Relaxed structures from a DFT study of the reaction H(g) + CH3* → CH2* + H2(g) (abstraction by a radical) at a surface Si atom on otherwise H-covered 4H-SiC(11-20)

They can include metastable forms and reference structures, such as a clean host or a free molecule. Learned potentials proposed many of the starting structures, and made any amorphous part.

A slab (C41H33Si40, net moment 1 μB), relaxed in r2SCAN+rVV10 with the first 32 atoms held:
114
Lattice="10.6518 0 0 0 10.0684 0 0 0 22.5" pbc="T T F"
H 0.185 2.021 6
H 5.511 2.021 6
H 3.736 4.538 6
H 9.062 4.538 6
H 1.59 7.055 6
H 6.916 7.055 6
H 3.365 9.572 6
H 8.691 9.572 6
H 3.172 2.25 6.335
H 8.498 2.25 6.335
H 1.397 4.767 6.335
H 6.723 4.767 6.335
H 3.929 7.284 6.335
H 9.255 7.284 6.335
H 0.379 9.801 6.335
H 5.704 9.801 6.335
Si 2.663 0 7.217
Si 7.989 0 7.217
C 2.663 1.89 7.217
C 7.989 1.89 7.217
Si 0.888 2.517 7.217
Si 6.213 2.517 7.217
C 0.888 4.407 7.217
C 6.213 4.407 7.217
Si 4.438 5.034 7.217
Si 9.764 5.034 7.217
C 4.438 6.924 7.217
C 9.764 6.924 7.217
Si 0.888 7.551 7.217
Si 6.213 7.551 7.217
C 0.888 9.441 7.217
C 6.213 9.441 7.217
Si 5.316 0.004 8.738
Si 10.643 0.004 8.738
C 5.324 1.895 8.742
C 10.651 1.895 8.743
Si 3.555 2.522 8.739
Si 8.88 2.521 8.738
C 8.881 4.402 8.745
Si 1.785 5.038 8.739
Si 7.109 5.038 8.739
C 1.777 6.929 8.742
C 7.102 6.929 8.742
Si 3.546 7.555 8.738
Si 8.872 7.555 8.738
C 3.546 9.436 8.745
C 8.872 9.436 8.744
C 3.555 4.403 8.75
Si 2.658 0.004 10.278
Si 7.983 0.003 10.277
C 2.665 1.897 10.276
C 7.988 1.895 10.273
Si 0.891 2.52 10.277
Si 6.215 2.52 10.276
C 0.894 4.406 10.275
C 6.216 4.406 10.274
Si 4.443 5.037 10.289
Si 9.771 5.037 10.278
C 4.437 6.929 10.273
C 9.764 6.929 10.273
Si 0.885 7.553 10.277
Si 6.21 7.554 10.276
C 0.884 9.44 10.273
C 6.208 9.44 10.273
Si 5.318 0.004 11.809
Si 10.643 0.002 11.808
C 5.322 1.892 11.813
C 10.647 1.89 11.811
Si 3.555 2.525 11.814
Si 8.881 2.524 11.806
C 3.554 4.407 11.841
C 8.877 4.404 11.812
Si 1.783 5.037 11.815
Si 7.108 5.037 11.807
C 1.778 6.926 11.814
C 7.105 6.926 11.811
Si 3.547 7.559 11.806
Si 8.872 7.557 11.807
C 3.548 9.44 11.814
C 8.874 9.438 11.814
Si 2.654 0.011 13.336
Si 7.984 0.016 13.338
C 2.639 1.881 13.315
C 7.974 1.888 13.316
Si 0.888 2.523 13.332
Si 6.223 2.526 13.329
C 0.852 4.384 13.308
C 6.196 4.387 13.311
Si 9.763 5.048 13.336
C 4.46 6.932 13.309
C 9.78 6.92 13.317
Si 0.879 7.558 13.332
Si 6.211 7.562 13.33
C 0.909 9.419 13.311
C 6.24 9.424 13.311
Si 4.452 5.06 13.38
H 3.142 2.252 14.214
H 8.481 2.261 14.214
H 1.365 4.726 14.216
H 6.721 4.729 14.213
H 3.959 7.313 14.207
H 9.272 7.293 14.214
H 0.395 9.767 14.217
H 5.725 9.768 14.218
H 5.537 2.046 14.568
H 0.2 2.054 14.574
H 9.077 4.586 14.578
H 1.567 7.091 14.575
H 6.896 7.091 14.572
H 3.34 9.617 14.579
H 8.67 9.621 14.579
C 3.744 4.611 15.028
H 3.038 5.253 15.548
H 4.097 3.769 15.616
